Computed values

Q: What does HSE06 ΔSCF on r2SCAN+rVV10 geometries give for an N atom (in C2H7HfNO; bonded to 2 C and Hf, and to Hf of the surface) of the adsorbed product of the step (O)2Hf(NMe2)2* + H2O → (O)2Hf(NMe2)(OH)* + HNMe2 (earlier: Hf(NMe2)4 binds at O-H and loses NMe2 as HNMe2, then the grafted group loses NMe2 as HNMe2 to another O-H) on (-111)-oriented monoclinic HfO₂ after surface hydroxylation (2.3 × 10¹⁴ terminal and 2.3 × 10¹⁴ bridging OH groups/cm²) (at a coverage of 0.76/nm²) (remark: its lab check passed, but had no case like this; the product may have lower forms)?
A: The N 1s core ionization energy (relative to the vacuum level of the surface with no adsorbate, calibrated using one experimental peak) is 403.31 eV.

Task: estimate the PBEsol ΔSCF on r2SCAN+rVV10 geometries result for a surface N atom (bonded to 3 Si, and to Hf of the adsorbate; 0.3 Å below the adsorbate-free surface's top heavy atom) beside reacted HfCl4 (split into Cl2Hf (on N and Si) and 2 × Cl (on Si)) on adsorbate-free β-Si₃N₄(10-10) (at a coverage of 0.76/nm²) (remark: its lab check passed, but had no case like this; other products may be lower).
Answer: N 1s core ionization energy (relative to the vacuum level of the surface with no adsorbate, calibrated using one experimental peak) 404.59 eV and N 1s core-level shift with respect to the substrate line 0.93 eV

Task: estimate the r2SCAN ΔSCF on r2SCAN+rVV10 geometries result for an N atom (in a molecule with no bond to the surface; bonded to 3 C; accepting an H bond from O) of intact adsorbed NMe3 on non-crystalline SiO₂ carrying 4.1 OH per nm² of surface (at a coverage of 0.69/nm²) (remark: its lab check passed, but had no case like this; one small patch, and a learned potential made the glass; the surface is metastable, as it has a lower form; at best metastable, as a reacted form is lower).
Answer: N 1s core ionization energy (relative to the vacuum level of the surface with no adsorbate, calibrated using one experimental peak) 405.90 eV

Task: estimate the HSE06 ΔSCF on r2SCAN+rVV10 geometries result for a surface N atom (bonded to 2 H and Al, and to Mo of the adsorbate; accepting an H bond from N, donating 2 H bonds to N; 0.2 Å above the adsorbate-free surface's top heavy atom) beside intact adsorbed MoO2Cl2 on AlN(0001) with 75% NH₂ and 25% NH₃ on the top-layer Al sites (at a coverage of 1.00/nm²) (remark: its lab check passed, but had no case like this; the slab has an unscreened polarization field; the slab's own field lowers the top's lines by roughly 0.55 eV against the substrate's).
Answer: N 1s core ionization energy (relative to the vacuum level of the surface with no adsorbate, calibrated using one experimental peak) 401.89 eV and N 1s core-level shift with respect to the substrate line 1.13 eV

Q: What does PBEsol ΔSCF on r2SCAN+rVV10 geometries give for an N atom (in C8H25MoN4; bonded to H, 2 C and Mo) of reacted Mo(NMe2)4 (turned into C8H25MoN4 (with H from the slab, on Ru)) on Ru(0001) slab with H adatoms in threefold fcc sites at full monolayer coverage (at a coverage of 0.99/nm²) (remark: its lab check passed, but had no case like this; other products may be lower)?
A: The E_B(N 1s) (E_F = 0, calibrated to one experimental line) is 399.63 eV.

Q: What does r2SCAN ΔSCF on r2SCAN+rVV10 geometries give for a surface N atom (bonded to 5 Ti, and to Zr of the adsorbate; 0.1 Å above the adsorbate-free surface's top heavy atom) beside intact adsorbed ZrCl4 on clean (100) surface of TiN (at a coverage of 0.86/nm²) (remark: its lab check passed, but had no case like this)?
A: The E_B(N 1s) (E_F = 0, calibrated to one experimental line) is 397.69 eV, the N 1s core-level shift with respect to the substrate line is 0.47 eV, the initial-state contribution to the N 1s core-level shift relative to the substrate peak is 0.41 eV and the final-state term of ΔE_B(N 1s) relative to the substrate peak is 0.06 eV.

Q: What does PBEsol ΔSCF on r2SCAN+rVV10 geometries give for an N atom (in C4H12N2Sn; bonded to 2 C and Sn, and to Mo of the surface) of reacted Sn(NMe2)4 (split into C4H12N2Sn (on Mo) and 2 × C2H6N (on Mo)) on Mo(110) (clean surface) (at a coverage of 0.89/nm²) (remark: its lab check passed, but had no case like this; other products may be lower)?
A: The E_B(N 1s) (E_F = 0, calibrated to one experimental line) is 398.61 eV.

Task: estimate the PBEsol ΔSCF on r2SCAN+rVV10 geometries result for a surface N atom (bonded to 3 Ta, and to Si of the adsorbate; 0.8 Å above the adsorbate-free surface's top heavy atom) beside reacted SiH3(NiPr2) (split into C6H16NSi (on N and Ta) and H (on Ta)) on bare cubic TaN(100), distorted (coverage 0.65 per nm²) (remark: its lab check passed, but had no case like this; the thin slab distorts; the surface is metastable, as it has a lower form; the slab is probably too thin, so it may be 0.4 eV off; other products may be lower).
Answer: E_B(N 1s) (E_F = 0, calibrated to one experimental line) 396.95 eV and N 1s core-level shift with respect to the substrate line -1.69 eV

Task: estimate the r2SCAN ΔSCF on r2SCAN+rVV10 geometries result for an N atom (bonded to 2 C and Hf, and to Si of the surface; one of 2 alike) of intact adsorbed HfCp(NMe2)3 on bare Si(100), with buckled dimers (p(2×2)) (coverage 0.85 per nm²) (remark: its lab check passed, but had no case like this; partly dissociated, with a bond stretched by over 18%).
Answer: N 1s core ionization energy (relative to the vacuum level of the surface with no adsorbate, calibrated using one experimental peak) 404.58 eV

Q: What does PBEsol ΔSCF on r2SCAN+rVV10 geometries give for an N atom (in C2CoNO3; bonded to O and Co) of reacted Co(CO)3(NO) (split into C2CoNO3 (on Rh) and CO (on Rh)) on Rh(111) (clean surface) (at a coverage of 1.01/nm²) (remark: its lab check passed, but had no case like this; other products may be lower)?
A: The E_B(N 1s) (E_F = 0, calibrated to one experimental line) is 400.22 eV.